Simulation summary

[HSE06 on r2SCAN geometries] a-InGaZnO (In:Ga:Zn = 10:1:1), O atom (neighbours Ga at 1.92 Å (which has 3 O), In at 2.10 Å (6 O), In at 2.12 Å (6 O); 3.14 Å from the defect) at an O vacancy with one H 3.3 Å away (charge -1; as H on metal; the missing O was bonded to 2 Ga and 1 Zn; the metals nearest to the vacant site are Ga at 1.6 Å, In at 2.0 Å, Ga at 2.2 Å, Zn at 3.3 Å and In at 3.7 Å) (remark: such values missed their lab check; a learned potential made the glass; it may ionize in a larger cell; metals trap two of the electrons, and in HSE06 such forms are almost never as stable as charge +1; includes a lasting rearrangement of the glass): ¹⁷O NMR quadrupolar coupling parameter C_Q = 3.19 MHz, electric field gradient asymmetry parameter = 0.59
[r2SCAN-D4/SMD//B3LYP-D4 with no outer waters] aqueous conversion of [Bi(C3H4N2)2(H2O)6]³⁺ (dodecahedral, singlet, ligand bound by 2 ring N, protonated at ring N ×2) to [Bi(C3H4N2)2(H2O)5]³⁺ (pentagonal bipyramidal, singlet, ligand bound by 2 ring N, protonated at ring N ×2), balanced by liquid water; ligand, in any protonation state: imidazole (remark: not checked against measurements): Gibbs energy change under standard-state conditions at 25 °C = -1.6 kJ mol⁻¹
[rev-vdW-DF2//r2SCAN+rVV10] CaF2(111), reaction Ca(OCH3)* + F* + CH3OH(g) → Ca(OCH3)2* + HF(g) at a top Ca atom (originally bonded to 7 F), 1.52 nm² cell (remark: not checked against measurements): ΔE of ligand uptake = 0.75 eV
[r2SCAN meta-GGA] HfZrO4 (Pc), W on Hf's site next to interstitial H, net spin 2 μB at charge +1 and 1 μB at charge 0, in a metastable form at charge +1 (remark: this method missed its lab check): trap level Et − Ev (1+/0) = 2.75 eV, trap depth Ec − Et (1+/0) = 1.71 eV
[r2SCAN meta-GGA] ZrC (Fm3̄m, no. 225), vacancy-mediated Si diffusion, substituting for Zr, as a complex with a vacant Zr site (remark: not checked against measurements; a lower path may be missing; activation energies built on it missed their lab check): activation energy for migration in three dimensions = 4.66 eV, highest saddle-point energy for solute jumps, relative to the most stable solute–vacancy pair = 2.97 eV
[r2SCAN+rVV10] bare bixbyite In2O3(111), band of the In-O stretch of O bonded to Hf and three In (mixed with the In-O stretch of O bonded to Hf and two In; symmetric Hf-Cl stretch of Cl bonded to Hf; one mode per cell) at the reacting site after the step HfCl4 → HfCl3* + Cl*, 1.8 nm² cell (remark: the product may have lower forms): average length of the stretching bonds = 2.246 Å, longitudinal Cartesian force constant between the bonded atoms = 3.2 eV/Å²
[ωB97M-V/C-PCM//B3LYP-D4] aqueous Zr-O scission with H₂O₂ as the etching species (no O-O cleavage, Zr(OH)₂F-OZr(OH)₃ cluster for ZrO₂), 3 additional explicit water molecules, 1 M etchant, pathway in which the metal first binds the incoming group (remark: this method missed its lab check; includes the metal's uptake of water; the metal may hold too few waters; forms with a further bridge, which can be much lower, were left out): Gibbs free energy of the fourth transition state (2 H transfers) relative to the separated reactants at 25 °C = -91.1 kJ mol⁻¹, ΔG_INT4 relative to infinitely separated reactants (bond unbroken, new group other than water bound to the metal), 25 °C = -154.9 kJ mol⁻¹, ΔG of TS5 (Zr–O cleavage) vs. separated reactants at 25 °C = -93.3 kJ mol⁻¹, relative free energy of the product complex (PC) at 25 °C, with the sum of the isolated reactants set to zero = -114.7 kJ mol⁻¹
[RPBE on rescaled r2SCAN geometries] Ti₂N (P4₂/mnm, no. 136), Brᵢ, ground-state site, Br source: HBr, by-product: H₂ (remark: not checked against measurements): solution energy E_sol excluding zero-point energy = 4.75 eV, E_sol incl. r2SCAN ZPE = 4.77 eV
[DFT (PBEsol)] α-quartz GeO₂ (P3₁21, no. 152), Ptᵢ, most stable configuration on the diffusion path (remark: a rival form or path lies close; not checked against measurements): min eig(Pij), elastic dipole tensor, q = +2, EF − E_VBM = 0 (positive for expansion) = -1.5 eV, middle eigenvalue of the elastic dipole tensor, charge state +2, EF at the valence band maximum (positive for lattice expansion) = 2.0 eV, elastic dipole tensor, max. principal value (q = +2, EF at VBM, > 0 for expansion) = 4.9 eV
[r2SCAN on HSE06 geometries] hafnon (HfSiO₄), N(O)-F(O) pair, -1 charge state, S = 1/2, symmetry close to Cs (remark: this charge is never the stable one): total spin-up minus spin-down population of the F atoms = 0.00 electrons, total spin-up minus spin-down population of the Hf atoms = 0.07 electrons, total spin-up minus spin-down population of the N atoms = 0.07 electrons, total spin-up minus spin-down population of the O atoms = 0.33 electrons, total spin-up minus spin-down population of the Si atoms = 0.53 electrons
[rev-vdW-DF2 on r2SCAN+rVV10 geometries] non-crystalline WO₃, reaction W-O + H2O → W-OH + H-O of one molecule with one W-O bond, W–O bond length 1.69 Å (typical site), attacked W coordination 5 O, leaving O coordination 1 W (remark: barely checked against measurements; a learned potential made the glass; its cells are open ones, with large voids; probably about 0.2 eV too low, to judge by coupled cluster on molecules; the search is unsure in glasses with a metal; the attacked bond doesn't fully break): E(TS) − E(free molecule) − E(empty glass) = 0.38 eV, activation barrier ΔE‡ referenced to the molecule's most stable precursor state at the bond = 0.93 eV
[PBE0-D3(BJ)/SMD//B3LYP-D4] aqueous cleavage of the Si-H bond of Si(OH)-H on an edge of a ten-atom cage cut from silicon and capped with H, as on a (100) face (a cluster model of silicon) by water (helped by NH3), associative pathway, 3 additional explicit waters, etchant concentration 1 mol/L (remark: this method missed its lab check; no saddle was found, so a constrained structure stands in for it): relative free energy of TS2 at 25 °C (Si-H cleavage, separated reactants taken as zero) = 71.3 kJ mol⁻¹